{"formula": "SiOCH model surface of methylated a-SiO2 (2.8 Si-CH3/nm², 1.4 OH/nm²)", "case": "(tert-butyl)(dimethylamino)dimethylsilane adsorbed, A = 1.45 nm², P = 10 Pa", "xc": "transition-state theory on HSE06-D3(BJ)//r2SCAN+rVV10", "remark": "not checked against measurements; one patch of a glass that a learned potential made; the slab may have a lower form", "log10 of the equilibrium site occupancy (fraction of sites) by the intact molecule at 250 °C, neglecting reactions": -7.0}